Computed values

1. Pt4Pd3Sb (space group I4/mmm), (100) surface, 6.0 Å film: DFT-PBEsol E_surf 1.78 J m⁻²
2. Ti₅In₂Sn(100) (space group I4/mmm), 10.3 Å thin film: HISS (remark: doubtful: it includes the strain energy of another functional's geometry) E_surf 1.72 J m⁻²
3. Sr₂AgGe₂(010) (space group C2/m), 9.3 Å thin film: DFT-HSE06 (remark: doubtful: it includes the strain energy of another functional's geometry) E_surf 0.84 J m⁻²
4. CoNi₂Te₂(010) (space group Ibam), 10.4 Å thin film: DFT-r2SCAN E_surf 0.36 J m⁻²
5. AuTlS₂(100) (space group P4/mbm), 11.1 Å thin film: r2SCAN+SOC E_surf 0.18 J m⁻²
6. Ti2Nb5Mo (space group I4/mmm), (100) surface, 6.8 Å film: DFT-HSE06 (remark: doubtful: it includes the strain energy of another functional's geometry) E_surf 2.19 J m⁻²
7. CsMo₃S₃(0001) (space group P6₃/m), 4.4 Å thin film: DFT (LDA) (remark: doubtful: it includes the strain energy of another functional's geometry) E_surf 1.06 J m⁻²
8. TaZn3 (space group P63/mmc), (10-11) surface, 9.4 Å film: HISS (remark: doubtful: it includes the strain energy of another functional's geometry) E_surf 2.40 J m⁻²
9. Co3CuAl4 (space group P4/mmm), (110) surface, 8.0 Å film: BEEF-vdW (remark: doubtful: it includes the strain energy of another functional's geometry) E_surf 1.98 J m⁻²
10. SrCa5Zn4 (space group P4/mmm), (110) surface, 10.4 Å film: r2SCAN+rVV10 (remark: doubtful: it includes the strain energy of another functional's geometry) E_surf 0.70 J m⁻²
11. Rh₃In₄(10-11) (space group R-3m), 11.5 Å thin film: r2SCAN+SOC (remark: doubtful: it includes the strain energy of another functional's geometry) E_surf 1.39 J m⁻²
12. NiTeS₂(11-20) (space group R-3m), 3.4 Å thin film: MACE-MPA-0 (machine-learned potential) E_surf 0.24 J m⁻²
13. ordered SrZnGe₀.₅Sn₀.₅(11-20) (space group P-6m2), 8.9 Å thin film: DFT-PBEsol E_surf 0.90 J m⁻²
14. NbFeGe(010) (space group Pnma), 3.8 Å thin film: r2SCAN+rVV10 (remark: doubtful: it includes the strain energy of another functional's geometry) E_surf 2.41 J m⁻²
15. VPtGa (space group I4mm), (110) surface, 9.8 Å film: DFT-PBEsol E_surf 1.97 J m⁻²
16. Ti₄Ru₅Sn(110) (space group P4/mmm), 8.7 Å thin film: DFT-PBEsol E_surf 2.39 J m⁻²
17. Mg₂PtSn(110) (space group P4/mmm), 8.9 Å thin film: vdW-DF2 E_surf 0.59 J m⁻²
18. SrTiF₆(11-20) (space group R-3m), 10.7 Å thin film: DFT-r2SCAN E_surf 0.21 J m⁻²
19. Pb3SnSe3Te (space group P4mm), (110) surface, 6.3 Å film: PET-OMat-S (machine-learned potential) E_surf 0.09 J m⁻²
20. Ca₄Mg(101) (space group I4/m), 11.1 Å thin film: DFT-r2SCAN E_surf 0.65 J m⁻²
21. Co3Pt3Ni2 (space group Immm), (100) surface, 5.4 Å film: DFT-r2SCAN E_surf 2.26 J m⁻²
22. TiTaNiAu(110) (space group P4mm), 6.7 Å thin film: r2SCAN+rVV10 E_surf 2.38 J m⁻²
23. Cd2Zn3STe4 (space group R3m), (11-20) surface, 6.5 Å film: DFT-r2SCAN E_surf 0.24 J m⁻²
24. Lu₅Ir₂(110) (space group C2/c), 11.6 Å thin film: r2SCAN+SOC E_surf 1.40 J m⁻²
25. Ni₂AuAgSn₄(010) (space group C2/m), 6.1 Å thin film: DFT-PBEsol E_surf 1.07 J m⁻²
26. Hf₂Ti₂BiSb(100) (space group I4mm), 4.0 Å thin film: DFT-r2SCAN E_surf 1.55 J m⁻²
27. C14 Laves phase TiCr₂(10-10), 12.5 Å thin film: r2SCAN+rVV10 E_surf 3.35 J m⁻²
28. Cr₂GaC(11-20) (space group R-3m), 5.7 Å thin film: DFT-HSE06 (remark: doubtful: it includes the strain energy of another functional's geometry) E_surf 1.71 J m⁻²
29. LaY₂Sc₂(100) (space group P4/mbm), 9.1 Å thin film: DFT-HSE06 (remark: doubtful: it includes the strain energy of another functional's geometry) E_surf 0.95 J m⁻²
30. Pt₂AuZn₃(110) (space group P4/mmm), 4.0 Å thin film: PET-OMat-S (machine-learned potential) E_surf 1.21 J m⁻²
31. MgIrZn₂(100) (space group I-4m2), 3.8 Å thin film: DFT (LDA) (remark: doubtful: it includes the strain energy of another functional's geometry) E_surf 1.61 J m⁻²
32. NaFe2Sb2 (space group I4/mmm), (100) surface, 6.9 Å film: DFT-PBEsol E_surf 0.96 J m⁻²